Calculated properties

With rMS-RPBEl, we obtain for the (100) surface of WPd2 [Immm] (6.9 Å film) (remark: doubtful: it includes the strain energy of another functional's geometry) a surface energy σ of 2.56 J/m^2.
With B3PW91, we obtain for Zn_Hg[0] (site 1 of 2) in ordered Hg0.5Zn0.5Se [No. 1] (32-atom supercell) a computed maximum bandgap in the neighbourhood of the Fermi energy of 1.183 eV and a computed HOMO-LUMO energy gap ΔEHL of 1.183 eV.
With HISS, we obtain for V_Se[0] (next to 2 Al and 1 Ga) in a sheet of GaAlSe3 (gallium aluminum selenide) (60-atom supercell) (remark: doubtful) a VBM depth below vacuum of 6.33 eV.
Calculations on Cr_Nb in NbPt2 intermetallic [No. 71] (on 1 of 9 sublattice sites) with r²SCAN yield a D(E) averaged from about 0.4 eV below to about 0.4 eV above EF of 0.542 states/eV per atom, a spin polarization around the Fermi energy of 1.31 % and a highest spin magnetic moment among all atomic sites of 3.043 Bohr magnetons.
Calculations on the (010) face of BeZnS2 (beryllium zinc sulfide) [No. 26] (12.5 Å thick) with HSE yield a surface energy σ of 0.53 J/m^2.
Calculations on the (001) surface of Co2PdNi2 [I4/mmm] (8.8 Å film) with GGA-PBEsol yield an average nearest-neighbor distance ⟨dNN⟩ of 2.407 Å, a distance between the top and bottom atomic planes of the slab of 6.992 Å and a minimum distance between any two atoms of 2.376 Å.
With r²SCAN, we obtain for a neutral Pd-on-Fe antisite (site 4 of 4) in Fe15Pd [Pm-3m] (32-atom cell) a largest displacement magnitude among host-lattice atoms of 0.062 Å.
Calculations on V_Mn[0] in Ca2MnO4 (calcium manganese oxide) [No. 64] (28-atom supercell) with PBEsol+U (remark: not the ground state; doubtful: the moment doesn't fit the electron count, so bands are partly filled on this k-mesh) yield a M_tot per cell of 9.55 Bohr magnetons and a highest spin magnetic moment among all atomic sites of 2.793 Bohr magnetons.
With PBEsol+DMFT, we obtain for a neutral Cr vacancy in MgCrGaS4 [Imma] (28-atom cell) a maximum PM-phase persistent d-shell moment of 3.147 Bohr magnetons and a largest unscreened (instantaneous) d-shell local moment of 3.358 Bohr magnetons.
Calculations on Bi_W (site 1 of 3) in NbW3Se7Te [No. 156] (on 1 of 9 sublattice sites) with rev-vdW-DF2 yield a D(E) averaged from about 0.4 eV below to about 0.4 eV above EF of 0.334 states/eV per atom.
Calculations on YNiCuSi2 (yttrium nickel copper silicide) [No. 119] with PET-OMat-S (machine-learned potential) yield a heat of formation of -0.73 eV/atom.
Calculations on Mg_Al (next to 2 P and 2 Sb) in In2AlPSb2 [No. 8] (on 1 of 6 sublattice sites) with r2SCAN+SOC (remark: doubtful: it includes the strain energy of another functional's geometry) yield a substitution energy of -0.22 eV.
Calculations on P substituting for O in anatase TiO2 [I41/amd] (1 in 20) with GGA-PBEsol yield a M_tot per cell of 1 Bohr magnetons and a highest spin magnetic moment among all atomic sites of 0.381 Bohr magnetons.
Calculations on MgAu8Al2 intermetallic [No. 2] with r²SCAN yield an a-axis length of 4.859 Å, a lattice parameter b of 6.027 Å and a unit cell dimension c of 7.443 Å.
With HSE, we obtain for the (010) surface of Ru2AgCu3 [Amm2] (6.3 Å film) a computed bandgap of 0.00 eV.
Calculations on the (100) face of LuCo2Ge2 (lutetium cobalt germanide) [No. 139] (7.7 Å thick) with r2SCAN+rVV10 yield a work function Φ of 4.42 eV.